{"compound": "FeSO4", "space_group": "Pmn21", "method": "GAM", "remark": "not the ground state", "maximum local spin moment [μ_B]": 3.655, "experiment": "FeSO4 (orthorhombic, Cmcm): ordered moment 4.1 μB (for Fe, 4.2 K)"}